First-principles data

Q: What does r2SCAN+rVV10 give for C6H14O6 (space group P21)?
A: The C11 is 51.4 GPa, the C12 is 21.9 GPa, the C13 is 15.1 GPa, the C22 is 50.9 GPa, the C23 is 8.6 GPa and the C33 is 32.0 GPa.

Task: estimate the r2SCAN result for Y3Co3Zn (space group Cmcm).
Answer: C11 146 GPa, C12 56.9 GPa, C13 57.6 GPa, C22 111 GPa, C23 71.7 GPa and C33 123 GPa

Q: What does r2SCAN give for NbVPd2 (space group P4/mmm)?
A: The C11 is 328 GPa, the C12 is 47.1 GPa, the C13 is 141 GPa, the C33 is 298 GPa, the C44 is 114 GPa and the C66 is 29.9 GPa.

Task: estimate the r2SCAN result for Sr2Cu2HfSe5 (space group C2/m).
Answer: C46 6.3 GPa